AM05 predicts that hexagonal TaMoN2 (P-6m2, #187) (at 6 GPa) has a calculated band gap of 0.00 eV.
LDA predicts that Pb2ZrTiO6 (Pmm2) (+2.25% shear strain between [100] and [001]) has a calculated band gap of 2.37 eV.
LDA (VWN) gives trigonal Hf2ZrS6 (P-3m1, #164) a calculated band gap of 0.77 eV.
PBE gives Na2OsO4 (P-62m) a calculated band gap of 0.19 eV.
HSE06 gives orthorhombic aluminum orthotantalate (Cmmm, #65) (at 6 GPa) a calculated band gap of 3.42 eV.
PBE0@PBE predicts that orthorhombic RbNaLi2O2 (Pmn21, #31) (+2.4% uniaxial strain along [001]) has a calculated band gap of 3.77 eV.
r²SCAN predicts that tetragonal hafnium(IV) silicate (P-421m, #113) (at 2.5 GPa) has a calculated band gap of 3.72 eV. Experiment gives HfSiO4 (amorphous) at ambient pressure a band gap of 6.0 eV.
MS2 gives HfZr3C3N (R3m) (+2.4% biaxial strain in the (0001) plane) a calculated band gap of 0.00 eV.
PBE0@PBE gives orthorhombic tin dibromide (Pnma, #62) (on the lattice of SnCl2) a calculated band gap of 3.85 eV.
HSEsol gives molysite (FeCl3) (R-3) a calculated band gap of 2.96 eV.
HSE06 predicts that an ultrathin sheet of Cr2I2ClBr3 (+0.5% biaxial strain in its plane) has a calculated band gap of 2.58 eV.
PBE predicts that cubic Ga3O4 (Fd-3m, #227) (-0.8% uniaxial strain along [001]) has a calculated band gap of 0.00 eV.